First-principles data

compound & system & method & remark & result \\
\hline
TiN(111), with a full layer of O in the places of the next N, and H on one O in three & reaction O-[C5H13O2Si]* + MoCl5 → O-MoCl4* + [C5H13O2Si]Cl at a full inhibitor layer of trimethoxy(propyl)silane (bound by Si(nPr)(OMe)3 + H* → SiC5H13O2* + CH4O; 1.8 per nm²), 1.62 nm² cell & r2SCAN+rVV10 & - & reacting Si-Cl distance at the transition state 3.02 Å; reacting Mo-O distance at the transition state 2.72 Å; reacting Si-O distance at the transition state 3.42 Å; reacting Mo-Cl distance at the transition state 3.44 Å \\
non-crystalline HfO2 with 6.7 surface OH groups per square nanometer & reaction O-[C5H13O2Si]* + MoO2Cl2 → O-MoO2Cl* + [C5H13O2Si]Cl* at a full inhibitor layer of trimethoxy(propyl)silane (bound by Si(nPr)(OMe)3 + H* → SiC5H13O2* + CH4O; 2.5 per nm²), less one molecule per cell,, 1.19 nm² surface unit cell & r2SCAN+rVV10 & one patch of a glass that a learned potential made & reacting Si-Cl distance at the transition state 4.29 Å; reacting Mo-O distance at the transition state 3.04 Å; reacting Si-O distance at the transition state 1.61 Å; reacting Mo-Cl distance at the transition state 2.35 Å \\
amorphous SiO2 with 4.1 OH per nm² & reaction O-[C4H12NSi]* + MoCl5 → O-MoCl4* + [C4H12NSi]Cl at a full inhibitor layer of bis(dimethylamino)dimethylsilane (bound by SiMe2(NMe2)2 + H* → SiC4H12N* + C2H7N; 2.1 per nm²), less one molecule per cell,, 1.45 nm² cell & r2SCAN+rVV10 & one patch of a glass that a learned potential made; the reference layer relaxed to a lower form; the slab has a lower form & reacting Si-Cl distance at the transition state 2.32 Å; reacting Mo-O distance at the transition state 2.28 Å; reacting Si-O distance at the transition state 2.08 Å; reacting Mo-Cl distance at the transition state 2.51 Å \\
clean (110) surface of tungsten & reaction Si2Cl6 → Si(SiCl3)Cl2* + Cl* at a full inhibitor layer of (dimethylamino)trimethylsilane (bound by SiMe3(NMe2) → SiC5H14N* + ½ H2; 2.0 per nm²), less one molecule per cell,, 1.48 nm² surface unit cell & r2SCAN+rVV10 & an unconfirmed saddle; other bonds change too & reacting Si-Cl distance at the transition state 2.14 Å; reacting Cl-W distance at the transition state 3.05 Å \\
hydroxylated (-111) surface of monoclinic ZrO2, with 4.5 bridging OH groups per nm² & reaction O-[C3H9Si]* + MoO2Cl2 → O-MoO2Cl* + [C3H9Si]Cl at a full inhibitor layer of (dimethylamino)trimethylsilane (bound by SiMe3(NMe2) + H* → SiC3H9* + C2H7N; 3.0 per nm²), less one molecule per cell,, 1.33 nm² surface unit cell & r2SCAN+rVV10 & - & reacting Si-Cl distance at the transition state 2.29 Å; reacting Mo-O distance at the transition state 1.86 Å; reacting Si-O distance at the transition state 2.27 Å; reacting Mo-Cl distance at the transition state 2.92 Å \\
non-crystalline Ta2O5 with 4.7 surface OH groups per square nanometer & reaction O-[C4H12NSi]* + MoO2Cl2 → O-MoO2Cl* + [C4H12NSi]Cl at a full inhibitor layer of bis(dimethylamino)dimethylsilane (bound by SiMe2(NMe2)2 + H* → SiC4H12N* + C2H7N; 3.1 per nm²), less one molecule per cell,, 1.27 nm² surface unit cell & r2SCAN+rVV10 & one patch of a glass that a learned potential made; the slab has a lower form & reacting Si-Cl distance at the transition state 2.30 Å; reacting Mo-O distance at the transition state 2.00 Å; reacting Si-O distance at the transition state 1.99 Å; reacting Mo-Cl distance at the transition state 2.83 Å \\
amorphous Al2O3 with 7.2 OH per nm² & reaction O-[C4H12NSi]* + MoCl5 → O-MoCl4* + [C4H12NSi]Cl at a full inhibitor layer of bis(dimethylamino)dimethylsilane (bound by SiMe2(NMe2)2 + H* → SiC4H12N* + C2H7N; 1.8 per nm²), less one molecule per cell,, 1.11 nm² cell & r2SCAN+rVV10 & an unconfirmed saddle; one patch of a glass that a learned potential made; other bonds change too; the slab has a lower form & reacting Si-Cl distance at the transition state 2.32 Å; reacting Mo-O distance at the transition state 1.81 Å; reacting Si-O distance at the transition state 1.84 Å; reacting Mo-Cl distance at the transition state 2.58 Å \\
non-crystalline TiO2 with 4.1 surface OH groups per square nanometer & reaction O-[C3H9Si]* + MoCl5 → O-MoCl4* + [C3H9Si]Cl at a full inhibitor layer of (dimethylamino)trimethylsilane (bound by SiMe3(NMe2) + H* → SiC3H9* + C2H7N; 3.4 per nm²), 1.46 nm² surface unit cell & r2SCAN+rVV10 & a surface atom is drawn up, over an unknown barrier; an unconfirmed saddle; one patch of a glass that a learned potential made; other bonds change too & reacting Si-Cl distance at the transition state 2.47 Å; reacting Mo-O distance at the transition state 1.74 Å; reacting Si-O distance at the transition state 1.94 Å; reacting Mo-Cl distance at the transition state 2.53 Å \\